First-principles data

DFT-r2SCAN run on HfZr₂IrCu₂Al₃ [Amm2, No. 38] finished: Zr quadrupolar coupling constant C_Q (absolute value) = 20.6 MHz, highest Zr NQR frequency = 6.17 MHz, main component V_zz of the EFG tensor at Cu = -2.54 ×10²¹ V/m², Cu-site field-gradient asymmetry parameter = 0.35, Cu quadrupolar coupling constant C_Q (absolute value) = 13.5 MHz, highest Cu NQR frequency = 6.88 MHz
r²SCAN+rVV10 run on TlAs₄O₆Br [P6/mmm, No. 191] finished: Br quadrupolar coupling constant C_Q (absolute value) = 8.00 MHz, highest Br NQR frequency = 4.00 MHz
DFT-r2SCAN run on CaLa₂Mg [Immm, No. 71] finished: La quadrupolar coupling constant C_Q (absolute value) = 77.7 MHz, highest La NQR frequency = 15.3 MHz, main component V_zz of the EFG tensor at Mg = 0.19 ×10²¹ V/m², Mg-site field-gradient asymmetry parameter = 0.97, Mg quadrupolar coupling constant C_Q (absolute value) = 0.904 MHz, highest Mg NQR frequency = 0.240 MHz
DFT-r2SCAN run on Ba₂Pd₆AuGe [C2/m, No. 12] finished: Ge quadrupolar coupling constant C_Q (absolute value) = 62.7 MHz, highest Ge NQR frequency = 10.4 MHz
r²SCAN+rVV10 run on Fr₃Ca₂I₂Cl₅ [I4/mmm, No. 139] finished: I quadrupolar coupling constant C_Q (absolute value) = 132 MHz, highest I NQR frequency = 39.7 MHz
r²SCAN+U run on MgCoCm₂O₆ [P2₁/c, No. 14] finished: Co quadrupolar coupling constant C_Q (absolute value) = 145 MHz, highest Co NQR frequency = 30.9 MHz
DFT-r2SCAN run on CsRb2HgF5 [I4/mcm] finished: Rb quadrupolar coupling constant C_Q (absolute value) = 17.8 MHz, highest Rb NQR frequency = 8.93 MHz
r²SCAN+rVV10 run on Au2InGaSe4 [I-4] finished: Ga quadrupolar coupling constant C_Q (absolute value) = 0.426 MHz, highest Ga NQR frequency = 0.213 MHz, main component V_zz of the EFG tensor at Se = -11.0 ×10²¹ V/m², Se-site field-gradient asymmetry parameter = 0.83
DFT-r2SCAN run on ScRuH [Pmma, No. 51] finished: Ru quadrupolar coupling constant C_Q (absolute value) = 20.9 MHz, highest Ru NQR frequency = 5.85 MHz, main component V_zz of the EFG tensor at H = 1.44 ×10²¹ V/m², H-site field-gradient asymmetry parameter = 0.08, H quadrupolar coupling constant C_Q (absolute value) = 0.099 MHz, highest H NQR frequency = 0.076 MHz
DFT-r2SCAN run on AlTa₂O₆ [P4₂/mnm, No. 136] finished: Ta quadrupolar coupling constant C_Q (absolute value) = 556 MHz, highest Ta NQR frequency = 114 MHz
DFT-r2SCAN run on Nb3GaN [Cmcm] finished: N quadrupolar coupling constant C_Q (absolute value) = 0.817 MHz, highest N NQR frequency = 0.758 MHz
r²SCAN+U run on CaNiP₂O₇ [P1̄, No. 2] finished: Ni quadrupolar coupling constant C_Q (absolute value) = 17.1 MHz, highest Ni NQR frequency = 8.54 MHz